Simulation summary

| Compound | Space group | Case | Theory | Result |
|---|---|---|---|---|
| GaAs | - | As-site O, neutral charge state, spin S = 1/2, off-site relaxation of oxygen | HSE | on-site force constant of O (softest direction) 3.0 eV/Å²; on-site force constant of O (intermediate direction) 10.4 eV/Å²; on-site force constant of O (stiffest direction) 10.4 eV/Å² |
| 3C-SiC | F-43m | C-site O, +1 charge state with 1 unpaired e⁻ | r²SCAN | on-site force constant of O (in any direction) 6.5 eV/Å² |
| monoclinic HfO2 | P21/c | threefold O site | GGA-PBEsol | on-site force constant of O (softest direction) 4.8 eV/Å²; on-site force constant of O (intermediate direction) 14.6 eV/Å²; on-site force constant of O (stiffest direction) 26.2 eV/Å² |
| C | Fd-3m | substitutional O impurity, +1 charge state with 1 unpaired e⁻ | r²SCAN | on-site force constant of O (softest direction) 21.3 eV/Å²; on-site force constant of O (intermediate direction) 25.3 eV/Å²; on-site force constant of O (stiffest direction) 25.3 eV/Å² |